DFT-r2SCAN predicts that an In atom (neighbours O at 2.08, 2.09, 2.12, 2.17 and 2.22 Å; nearest metal Zn at 3.02 Å; 2.47 Å from the defect) at an O vacancy (charge +2; the missing O was bonded to 2 In and 2 Ga; nearest metals In at 2.2 Å, In at 2.5 Å, Ga at 2.5 Å, Ga at 2.6 Å and In at 3.0 Å) in amorphous In-Ga-Zn oxide (In:Ga:Zn = 2:1:1) (remark: such values missed their lab check, which had only other elements; a learned potential made the glass; includes a lasting rearrangement of the glass) has a C_Q(¹¹⁵In) of -165 MHz and an electric field gradient asymmetry parameter of 0.15.
r²SCAN with semicore states predicts that an In atom (bonded to 6 O at 2.09 to 2.33 Å) in a-InGaZnO (In:Ga:Zn = 2:2:1) (pristine structure from quench run 3) (remark: such values missed their lab check, which had only other elements; a learned potential made the glass) has a C_Q(¹¹⁵In) of -157 MHz.
HSE06 on r²SCAN geometries predicts that an In atom (bonded to 5 O; 3.43 Å from the defect) at an O vacancy holding two H (charge 0; as two H on metals; the missing O was bonded to 2 In, 1 Ga and 1 Zn; nearest metals Zn at 1.9 Å, In at 2.2 Å, Ga at 2.3 Å, In at 2.6 Å and Zn at 3.1 Å) in amorphous In-Ga-Zn oxide (In:Ga:Zn = 2:1:2) (remark: such values missed their lab check, which had only other elements; a learned potential made the glass; includes a lasting rearrangement of the glass) has a C_Q(¹¹⁵In) of 325 MHz.
LAK on r²SCAN geometries gives an In atom (bonded to 6 O; 3.96 Å from the defect) at interstitial H (charge -1; as H on metal; nearest metals Zn at 1.6 Å, Zn at 1.7 Å, In at 2.9 Å, In at 3.1 Å and Zn at 3.3 Å) in a-InGaZnO (In:Ga:Zn = 2:1:3) (remark: such values missed their lab check, which had only other elements; a learned potential made the glass; usually not the lowest form at this charge) a C_Q(¹¹⁵In) of 283 MHz.